Calculated properties

When a near-interface N dangling-bond defect (N bonded to two Si) with additional H in Si3N4/Si(001) (z = 1.4 Å into amorphous Si3N4, with z = 0 at interface 2) is calculated with HSE (remark: one site in one model; a lower structure may be missing; not checked against measurements), the binding energy (positive if bound) relative to interstitial H 4.3 Å into the amorphous Si3N4 (Fermi level at the VBM of Si) is 1.76 eV, the binding energy (positive if bound) relative to interstitial H 4.3 Å into the amorphous Si3N4 (Fermi level at mid-gap of Si) is 1.76 eV and the binding energy (positive if bound) relative to interstitial H 4.3 Å into the amorphous Si3N4 (Fermi level at the CBM of Si) is 1.59 eV.